We ran PBEsol on Sr3CaZn2N4 [Amm2] and found that its mean distance from Sr to its 5 nearest neighbours is 2.640 Å.